| compound | case | theory | result |
|---|---|---|---|
| first transition state in the aqueous cleavage of the Al-N bond of Al(OH)2(H2O)-NHAl(OH)2(H2O) (a cluster model of AlN) by two HF | 3 further explicit waters, etchant at 1 mol/L, its parts already together, a path on which the metal first binds the new group; at this point: Al-F forms | B3LYP-D4/C-PCM | length of the Al–N bond to the leaving group 1.914 Å; imaginary frequency magnitude 114 cm⁻¹; interatomic distance r(Al-F) for the developing bond 2.541 Å; angle of the bond being formed to the leaving-group bond 78 degrees |
| reactant complex of the gas-phase ligand exchange Ir(Me-amd)(CO)2 + AlCl3 → IrCl(CO)2 + Al(Me-amd)Cl2 | singlet; Me-amd: N,N'-dimethylacetamidinate | ωB97X-D3(BJ) | aluminum–nitrogen distance for the bond that the reaction forms 1.96 Å; Mayer bond order of the Al–N bond formed in the reaction 0.63 |